Calculations on Ca and Zr co-doped wurtzite AlN (8.33% and 8.33% of cation sites, respectively) (zero pressure, one Al<sub>40</sub>Ca<sub>4</sub>Zr<sub>4</sub>N<sub>48</sub> SQS) with HSE06 hybrid DFT (remark: not checked against measurements) yield an a lattice parameter of 3.208 Å and a c-axis length of 5.042 Å.
With r²SCAN+rVV10, we obtain for halite-structured Al<sub>0.67</sub>Sc<sub>0.33</sub>N with a cation-site Mg occupancy of 4.17% and an anion-site O occupancy of 4.17% (zero pressure, one Al<sub>30</sub>Sc<sub>16</sub>Mg<sub>2</sub>N<sub>46</sub>O<sub>2</sub> SQS) (remark: not checked against measurements) an a lattice parameter of 4.223 Å.
With GGA-PBEsol, we obtain for polar orthorhombic HfO<sub>2</sub> (space group 29) with a cation-site Ti fraction of 12.5% ((001) film, biaxial strain ε = -2%, one quasi-random cation arrangement in a Hf<sub>28</sub>Ti<sub>4</sub>O<sub>64</sub> cell) (remark: not checked against measurements) an a lattice parameter of 5.104 Å, a cell parameter b of 4.878 Å and a c-axis length of 5.079 Å.
With r²SCAN+rVV10, we obtain for Er-substituted GaN in the rocksalt structure (Er cation-site fraction 50%) (zero pressure, one Ga<sub>24</sub>Er<sub>24</sub>N<sub>48</sub> SQS) (remark: not checked against measurements) an a lattice parameter of 4.628 Å.
With GGA-PBEsol, we obtain for SrHfO<sub>3</sub> perovskite with 2 La on Sr sites and 1 strontium vacancy per 8 f.u. (unstressed, most stable arrangement identified, Pm space group, pseudo-cubic notation with a ≤ b ≤ c) (remark: not checked against measurements) a unit cell parameter a of 4.052 Å, a unit-cell edge length b of 4.053 Å, a cell length c of 4.079 Å, a formula unit volume V<sub>fu</sub> of 66.99 Å^3, a mean interoctahedral B–X–B bond angle of 155.9 deg and a largest deviation of α, β or γ from 90° of 0.4 deg.
Calculations on polar orthorhombic HfO<sub>2</sub> (space group 29) with cation-site Y at 6.25% and compensating O vacancies on 1.56% of the O sublattice ((001) film, biaxial strain ε = -2%, one quasi-random cation arrangement in a Hf<sub>30</sub>Y<sub>2</sub>O<sub>63</sub> cell) with r2SCAN meta-GGA (remark: not checked against measurements) yield an a lattice parameter of 5.156 Å, a cell parameter b of 4.945 Å and a c-axis length of 5.155 Å.
Calculations on anatase-type TiO<sub>2</sub> with Ge occupying 1 of the Ti sites in 8 formula units (equilibrium P-42m lattice, parent anatase cell axes ordered so that a ≤ b) with DFT-LDA (remark: not checked against measurements) yield a unit cell parameter a of 3.725 Å, a unit-cell edge length b of 3.725 Å, a cell length c of 9.497 Å and a formula unit volume V<sub>fu</sub> of 32.94 Å^3.
With r²SCAN+rVV10, we obtain for polar orthorhombic ZrO<sub>2</sub> (space group 29) with cation-site Pb at 9.38% and compensating O vacancies on 4.69% of the O sublattice (zero pressure, one Zr<sub>29</sub>Pb<sub>3</sub>O<sub>61</sub> SQS) (remark: not checked against measurements) an a lattice parameter of 5.319 Å, a cell parameter b of 5.052 Å and a c-axis length of 5.146 Å.
With r2SCAN meta-GGA, we obtain for wurtzite AlN with Sc on 8.33% of the cation sites ((0001) film at -3% biaxial strain, one quasi-random Al44Sc4N48 cell) (remark: not checked against measurements) an a lattice parameter of 3.051 Å and a c-axis length of 5.093 Å.
With GGA-PBEsol, we obtain for In,Ta-codoped polar orthorhombic HfO<sub>2</sub> (Pca2₁) with 6.25% In and 6.25% Ta on the cation sites (zero pressure, one Hf<sub>28</sub>In<sub>2</sub>Ta<sub>2</sub>O<sub>64</sub> SQS) (remark: not checked against measurements) an a lattice parameter of 5.231 Å, a cell parameter b of 5.014 Å and a c-axis length of 5.045 Å.
With r²SCAN+rVV10, we obtain for GaN:Be (layered hexagonal, planarity enforced, Be = 6.25% of cations, compensating V_N = 2.08% of N sites) (zero pressure, one Ga<sub>45</sub>Be<sub>3</sub>N<sub>47</sub> SQS) (remark: not checked against measurements) an a lattice parameter of 3.286 Å and a c-axis length of 4.671 Å.
With GGA-PBEsol, we obtain for TiO<sub>2</sub> in the rutile structure with Y on 2 of the Ti sites and F on 2 of the O sites in 8 formula units (most stable configuration found, cell and ions fully relaxed, P1 symmetry, ideal rutile axes (a ≤ b)) (remark: not checked against measurements; the rutile cell is partly reconstructed) a unit cell parameter a of 5.020 Å, a unit-cell edge length b of 5.043 Å, a cell length c of 2.961 Å, a formula unit volume V<sub>fu</sub> of 36.71 Å^3 and a largest deviation of α, β or γ from 90° of 11.6 deg.